Calculated properties

| compound | system | theory | remark | result |
|---|---|---|---|---|
| Y-doped polar orthorhombic HfO2 (Pca2₁) with Y on 6.25% of cation sites, compensating vacancies on 1.56% of O sites, and the dopants filling adjacent cation planes normal to b in turn | mechanically free, Hf30Y2O63 cell, monodomain, long axis as 1, polarization as 3, sign of P taken from the fluorite reference | DFT (PBEsol) | not checked against measurements | stiffness coefficient C11 371 GPa; stiffness coefficient C22 378 GPa; stiffness coefficient C33 370 GPa; stiffness coefficient C23 124 GPa; stiffness coefficient C13 113 GPa; stiffness coefficient C12 145 GPa |
| HfO2 (orthorhombic, Pca21, polar) with 3.12% of the anions replaced by N and 3.12% by H | mechanically free, Hf32O60N2H2 cell, monodomain, long axis as 1, polarization as 3, sign of P taken from the fluorite reference | r²SCAN+rVV10 | not checked against measurements | stiffness coefficient C11 410 GPa; stiffness coefficient C22 413 GPa; stiffness coefficient C33 415 GPa; stiffness coefficient C23 137 GPa; stiffness coefficient C13 122 GPa; stiffness coefficient C12 156 GPa |
| ZrO2:(Si,Sn) in the polar Pca2₁ phase, on 3.12% and 3.12% of cation sites respectively | zero stress, single Zr30SiSnO64 SQS, single domain, axis 1 ∥ long axis, axis 3 ∥ P (fluorite reference) | r2SCAN meta-GGA | not checked against measurements | stiffness coefficient C11 283 GPa; stiffness coefficient C22 367 GPa; stiffness coefficient C33 370 GPa; stiffness coefficient C23 124 GPa; stiffness coefficient C13 80 GPa; stiffness coefficient C12 108 GPa |
| vacancy-compensated Zn-doped Pca2₁ Hf0.5Zr0.5O2, Zn on 3.12% of cation sites and vacancies on 1.56% of O sites | (111) film, +2% biaxial strain, Zr16Hf15ZnO63 SQS cell, single domain, axis 1 = long axis, axis 3 ∥ P (fluorite reference) | DFT (PBEsol) | not checked against measurements | stiffness coefficient C11 274 GPa; stiffness coefficient C22 352 GPa; stiffness coefficient C33 357 GPa; stiffness coefficient C23 112 GPa; stiffness coefficient C13 78 GPa; stiffness coefficient C12 99 GPa |
| wurtzite ZnS doped with 41.7% Mg on the cation sites | single-domain, fully relaxed Zn28Mg20S48 supercell, one special quasi-random structure | DFT-LDA | not checked against measurements | stiffness coefficient C11 112 GPa; stiffness coefficient C12 60 GPa; stiffness coefficient C13 50 GPa; stiffness coefficient C33 124 GPa; stiffness coefficient C44 23 GPa |
| Hf0.5Zr0.5O2 (polar orthorhombic, Pca2_1) with Mg on 3.12% of cation sites and O-site vacancies of which 1.56% of O sites are compensating and 1.56% uncompensated | zero stress, single Zr16Hf15MgO62 SQS, single domain, axis 1 ∥ long axis, axis 3 ∥ P (fluorite reference) | r²SCAN+rVV10 | not checked against measurements | stiffness coefficient C11 361 GPa; stiffness coefficient C22 390 GPa; stiffness coefficient C33 384 GPa; stiffness coefficient C23 127 GPa; stiffness coefficient C13 109 GPa; stiffness coefficient C12 141 GPa |
| vacancy-compensated Tm-doped Pca2₁ ZrO2, Tm on 6.25% of cation sites and vacancies on 1.56% of O sites | zero stress, single Zr30Tm2O63 SQS, single domain, axis 1 ∥ long axis, axis 3 ∥ P (fluorite reference) | DFT (PBEsol) | not checked against measurements | stiffness coefficient C11 349 GPa; stiffness coefficient C22 364 GPa; stiffness coefficient C33 360 GPa; stiffness coefficient C23 125 GPa; stiffness coefficient C13 114 GPa; stiffness coefficient C12 145 GPa |
| wurtzite GaN doped with 4.17% Cr on the cation sites | single-domain, fully relaxed Ga46Cr2N48 supercell, one special quasi-random structure | HSE06 hybrid DFT | not checked against measurements | stiffness coefficient C11 319 GPa; stiffness coefficient C12 177 GPa; stiffness coefficient C13 101 GPa; stiffness coefficient C33 385 GPa; stiffness coefficient C44 92 GPa |